Task: estimate the DLPNO-CCSD(T)/CBS//B3LYP-D4 plus ωB97M-V/SMD solvation result for silicon–hydrogen bond hydrolysis by liquid water for silicon modeled as a Si(SiH3)F2-H cluster (pure water, 3 explicit water molecules added, via the associative pathway) (remark: this method missed its lab check).
Answer: ΔG(separated reactants → reactant complex) at 25 °C 23.0 kJ mol⁻¹, Gibbs energy change at 25 °C on going from the separated reactants to transition state 1 (Si-O formation accompanied by 2 H transfers) 63.0 kJ mol⁻¹, ΔG(INT) vs. separated reactants (adduct, 25 °C) 38.4 kJ mol⁻¹, free energy of the second transition state (Si–H bond breaking and hydrogen transfer) with respect to the isolated reactants at 25 °C 74.6 kJ mol⁻¹ and G_rel of the product complex (25 °C, reference: infinitely separated reactants) -79.8 kJ mol⁻¹

Q: What does PBE0-D3(BJ)/SMD//B3LYP-D4 give for Si–N bond cleavage in Si(CH3)(NH2)2-NHSiH3 (a cluster model of SiCN) by OH⁻ in aqueous solution (3 additional explicit water molecules, 1 M etchant, associative mechanism) (remark: this method missed its lab check)?
A: The ΔG(separated reactants → reactant complex) at 25 °C is 24.5 kJ mol⁻¹, the G(TS1) − G(separated reactants) for Si–O formation at 25 °C is 67.5 kJ mol⁻¹, the ΔG(INT) vs. separated reactants (adduct, 25 °C) is 56.3 kJ mol⁻¹, the relative Gibbs energy of TS2 (Si-N cleavage and H transfer, 25 °C, separated reactants = 0) is 71.2 kJ mol⁻¹ and the G_rel of the product complex (25 °C, reference: infinitely separated reactants) is -21.2 kJ mol⁻¹.

Task: estimate the r2SCAN-D4/SMD//B3LYP-D4 result for the aqueous Si-Si cleavage reaction between HF and the Si(SiH3)F2-SiH3 cluster model of silicon (2 additional explicit water molecules, 1 M etchant, associative mechanism) (remark: this method missed its lab check).
Answer: ΔG(separated reactants → reactant complex) at 25 °C 21.6 kJ mol⁻¹, Gibbs free energy of the first transition state (Si-F bond formation and H transfer) relative to the separated reactants at 25 °C 24.9 kJ mol⁻¹, ΔG(INT) vs. separated reactants (adduct, 25 °C) 22.7 kJ mol⁻¹, G(TS2) − G(separated reactants) for Si–Si cleavage with H transfer at 25 °C 79.6 kJ mol⁻¹ and G_rel of the product complex (25 °C, reference: infinitely separated reactants) -93.0 kJ mol⁻¹

Task: estimate the r2SCAN-D4/SMD//B3LYP-D4 result for the aqueous cleavage of the Si-N bond of SiF3-N(SiH3)2 (a cluster model of silicon nitride) by two HF (3 further explicit waters, etchant at 1 mol/L, its parts already together, associative path) (remark: this method missed its lab check).
Answer: ΔG(separated reactants → reactant complex) at 25 °C 24.5 kJ mol⁻¹, Gibbs energy change at 25 °C on going from the separated reactants to transition state 1 (Si-F formation accompanied by 2 H transfers) 32.8 kJ mol⁻¹, relative Gibbs energy of intermediate 1 (adduct, 25 °C, separated reactants = 0) 5.7 kJ mol⁻¹, Gibbs free energy change from the isolated reactants to the second transition state (hydrogen transfer) at 25 °C 14.3 kJ mol⁻¹, Gibbs free energy of the second intermediate (adduct) relative to the separated reactants at 25 °C 8.1 kJ mol⁻¹ and G(TS3, Si-O forming) − G(separated reactants) at 25 °C 18.1 kJ mol⁻¹

Q: What does LC-ωPBE-D3(BJ)/SMD//B3LYP-D4 give for aqueous-phase Si–O bond scission in the SiO2 model cluster Si(OH)3-OSiH3 by H2O with the assistance of H2PO4⁻ (3 additional explicit water molecules, 1 M etchant, associative mechanism) (remark: this method missed its lab check)?
A: The ΔG(separated reactants → reactant complex) at 25 °C is 10.7 kJ mol⁻¹, the G(TS1) − G(separated reactants) for Si–O formation at 25 °C is 52.2 kJ mol⁻¹, the relative Gibbs energy of intermediate 1 (adduct, 25 °C, separated reactants = 0) is 40.8 kJ mol⁻¹, the Gibbs free energy change from the isolated reactants to the second transition state (hydrogen transfer) at 25 °C is 49.4 kJ mol⁻¹, the Gibbs free energy of the second intermediate (adduct) relative to the separated reactants at 25 °C is 49.2 kJ mol⁻¹ and the Gibbs energy ΔG at 25 °C of transition state 3 (silicon–oxygen bond cleavage accompanied by hydrogen transfer) referenced to infinitely separated reactants is 52.9 kJ mol⁻¹.

Q: What does ωB97M-V/C-PCM//B3LYP-D4 give for the aqueous oxidation of the Si-H bond of SiH3-H by HO2⁻ (3 further explicit waters, etchant at 1 mol/L, multistep oxidation) (remark: this method missed its lab check)?
A: The ΔG(separated reactants → reactant complex) at 25 °C is 20.7 kJ mol⁻¹, the G(TS1) − G(separated reactants) for Si–O formation at 25 °C is 31.5 kJ mol⁻¹, the ΔG(INT) vs. separated reactants (adduct, 25 °C) is 12.4 kJ mol⁻¹, the relative Gibbs energy of TS2 at 25 °C (forming H-O, breaking Si-H and O-O, transferring H, separated reactants = 0) is 75.7 kJ mol⁻¹ and the G_rel of the product complex (25 °C, reference: infinitely separated reactants) is -423.5 kJ mol⁻¹.

Q: What does ωB97M-V/C-PCM//B3LYP-D4 give for the aqueous cleavage of the Si-O bond of Si(OH)F2-OSiH3 (a cluster model of SiO2) by water (helped by acetic acid) (3 additional explicit water molecules, 1 M etchant, associative mechanism) (remark: this method missed its lab check)?
A: The ΔG(separated reactants → reactant complex) at 25 °C is 19.6 kJ mol⁻¹, the G(TS1) − G(separated reactants) for Si–O formation at 25 °C is 35.4 kJ mol⁻¹, the relative Gibbs energy of intermediate 1 (adduct, 25 °C, separated reactants = 0) is 22.3 kJ mol⁻¹, the ΔG(separated reactants → TS2) at 25 °C with 2 H transfers in TS2 is 47.5 kJ mol⁻¹, the Gibbs free energy of the second intermediate (adduct) relative to the separated reactants at 25 °C is 43.6 kJ mol⁻¹ and the G(TS3, H transfer) − G(isolated reactants) at 25 °C is 43.5 kJ mol⁻¹.

Task: estimate the r2SCAN-D4/SMD//B3LYP-D4 result for the aqueous oxidation of the Si-Si bond of SiH2(OH)-SiH2PH2 (a cluster model of phosphorus-doped silicon) by peracetic acid (3 further explicit waters, etchant at 1 mol/L, multistep oxidation) (remark: this method missed its lab check).
Answer: ΔG(separated reactants → reactant complex) at 25 °C 14.3 kJ mol⁻¹, ΔG(INT) vs. separated reactants (adduct, 25 °C) 54.6 kJ mol⁻¹, Gibbs free energy change from the free reactants to the second transition state (Si–O bond forms as the Si–Si and O–O bonds break) at 25 °C 44.6 kJ mol⁻¹ and G_rel of the product complex (25 °C, reference: infinitely separated reactants) -510.0 kJ mol⁻¹

Task: estimate the ωB97M-V/C-PCM//B3LYP-D4 result for hydrolytic Ge–Ge scission of GeH(SiH3)2-GeH3, a cluster model for SiGe, in water (direct mechanism in pure water, no adduct, 3 extra explicit H2O) (remark: this method missed its lab check).
Answer: ΔG(separated reactants → reactant complex) at 25 °C 31.5 kJ mol⁻¹, free energy of TS1 (forming Ge-O, breaking Ge-Ge) relative to isolated reactants at 25 °C 191.4 kJ mol⁻¹, free energy at 25 °C of the bond-cleaved intermediate with a new group on the centre, relative to the isolated reactants 182.0 kJ mol⁻¹ and G_rel of the product complex (25 °C, reference: infinitely separated reactants) 57.5 kJ mol⁻¹

Q: What does ωB97M-V/C-PCM//B3LYP-D4 give for the aqueous cleavage of the Ge-Si bond of Ge(OSiH3)(SiH3)2-SiH3 (a cluster model of SiGe under its native oxide) by HF2⁻ (3 further explicit waters, etchant at 1 mol/L, associative path) (remark: this method missed its lab check)?
A: The ΔG(separated reactants → reactant complex) at 25 °C is 38.6 kJ mol⁻¹, the Gibbs energy change at 25 °C on going from the separated reactants to transition state 1 (Ge-F formation accompanied by 2 H transfers) is 43.0 kJ mol⁻¹, the ΔG(INT) vs. separated reactants (adduct, 25 °C) is 39.3 kJ mol⁻¹, the Gibbs energy of the second transition state relative to the separated reactants (Ge-F forms, Ge-Si breaks and 2 H transfers, 25 °C) is 149.6 kJ/mol and the G_rel of the product complex (25 °C, reference: infinitely separated reactants) is -4.0 kJ mol⁻¹.

Task: estimate the PBE0-D3(BJ)/SMD//B3LYP-D4 result for the aqueous cleavage of the Si-O bond of Si(OSiH3)2F-OSiH3 (a cluster model of SiO2) by water (helped by NH4⁺) (3 additional explicit water molecules, 1 M etchant, associative mechanism) (remark: this method missed its lab check).
Answer: ΔG(separated reactants → reactant complex) at 25 °C 36.6 kJ mol⁻¹, G(TS1) − G(separated reactants) for Si–O formation at 25 °C 59.3 kJ mol⁻¹, relative Gibbs energy of intermediate 1 (adduct, 25 °C, separated reactants = 0) 48.6 kJ mol⁻¹, Gibbs free energy of the second intermediate (adduct) relative to the separated reactants at 25 °C 64.1 kJ mol⁻¹, free energy of adduct intermediate IM3 with respect to the isolated reactants at 25 °C 66.5 kJ mol⁻¹ and G_rel of the product complex (25 °C, reference: infinitely separated reactants) 32.1 kJ mol⁻¹

Task: estimate the ωB97M-V/SMD//B3LYP-D4 result for HF attack on SiH3–OSiH3 (molecular model of hydridosilsesquioxane) in water with cleavage of the Si–O bond (3 additional explicit water molecules, 1 M etchant, associative mechanism) (remark: this method missed its lab check).
Answer: ΔG(separated reactants → reactant complex) at 25 °C 32.3 kJ mol⁻¹, relative Gibbs energy of intermediate 1 (adduct, 25 °C, separated reactants = 0) 52.5 kJ mol⁻¹, Gibbs free energy of the second intermediate (adduct) relative to the separated reactants at 25 °C 22.5 kJ mol⁻¹ and G_rel of the product complex (25 °C, reference: infinitely separated reactants) 18.4 kJ mol⁻¹

Task: estimate the LC-ωPBE-D3(BJ)/SMD//B3LYP-D4 result for the aqueous reaction Si(OH)2F-NHSiH3 + F⁻ (Si–N cleavage, SiN_x cluster model) (3 additional explicit water molecules, 1 M etchant, associative mechanism) (remark: this method missed its lab check).
Answer: ΔG(separated reactants → reactant complex) at 25 °C 17.5 kJ mol⁻¹, G(TS1) − G(separated reactants) for Si–F formation at 25 °C 29.3 kJ mol⁻¹, relative Gibbs energy of intermediate 1 (adduct, 25 °C, separated reactants = 0) 8.5 kJ mol⁻¹, Gibbs free energy change from the isolated reactants to the second transition state (hydrogen transfer) at 25 °C 61.0 kJ mol⁻¹, Gibbs free energy of the second intermediate (adduct) relative to the separated reactants at 25 °C 54.7 kJ mol⁻¹ and free energy of adduct intermediate IM3 with respect to the isolated reactants at 25 °C 34.6 kJ mol⁻¹

Q: What does ωB97M-V/C-PCM//B3LYP-D4 give for the cleavage of the Ge–H bond in the SiGe cluster model Ge(SiH3)2(OH)-H by aqueous F⁻ (3 additional explicit water molecules, 1 M etchant, associative mechanism) (remark: this method missed its lab check)?
A: The ΔG(separated reactants → reactant complex) at 25 °C is 25.7 kJ mol⁻¹, the ΔG(INT) vs. separated reactants (adduct, 25 °C) is 34.8 kJ mol⁻¹, the G_TS2 − ΣG(isolated reactants) at 25 °C (cleavage of the Ge–H bond accompanied by 2 H transfers) is 134.5 kJ mol⁻¹ and the G_rel of the product complex (25 °C, reference: infinitely separated reactants) is 21.2 kJ mol⁻¹.

Task: estimate the PBE0-D3(BJ)/SMD//B3LYP-D4 result for the aqueous cleavage of the Si-Si bond of Si(OH)-Si under the dimer of a nine-atom cage cut from Si(100) and capped with H (a cluster model of silicon) by water (direct mechanism in pure water, no adduct, 3 extra explicit H2O) (remark: this method missed its lab check).
Answer: ΔG(separated reactants → reactant complex) at 25 °C 9.2 kJ mol⁻¹, G_TS1 − ΣG(isolated reactants) at 25 °C (forming Si–O and breaking Si–Si with H transfer) 90.3 kJ mol⁻¹, free energy at 25 °C of the bond-cleaved intermediate with a new group on the centre, relative to the isolated reactants 80.0 kJ mol⁻¹, ΔG(separated reactants → TS2) at 25 °C with 2 H transfers in TS2 78.1 kJ mol⁻¹ and G_rel of the product complex (25 °C, reference: infinitely separated reactants) -55.4 kJ mol⁻¹

Task: estimate the LC-ωPBE-D3(BJ)/SMD//B3LYP-D4 result for the H3PO4-facilitated splitting of the Si–N linkage of SiF3-N(SiH3)2 (a molecular model of silicon nitride) by water in aqueous media (3 additional explicit water molecules, 1 M etchant, associative mechanism) (remark: this method missed its lab check).
Answer: ΔG(separated reactants → reactant complex) at 25 °C 22.4 kJ mol⁻¹, G(TS1) − G(separated reactants) for Si–O formation at 25 °C 37.8 kJ mol⁻¹, relative Gibbs energy of intermediate 1 (adduct, 25 °C, separated reactants = 0) 13.9 kJ mol⁻¹, Gibbs free energy of the second intermediate (adduct) relative to the separated reactants at 25 °C 28.7 kJ mol⁻¹, G(TS3, H transfer) − G(isolated reactants) at 25 °C 34.3 kJ mol⁻¹ and free energy of adduct intermediate IM3 with respect to the isolated reactants at 25 °C 4.3 kJ mol⁻¹